First-principles data

DD-PBE0 on HSE06 geometries gives Pb on Zr's site in monoclinic ZrO2 [P21/c] (charge +1, spin 1/2, about C1 symmetry) a total net spin on oxygen atoms of 1.04 electrons, a total net spin on lead atoms of 0.00 electrons and a total net spin on zirconium atoms of -0.04 electrons.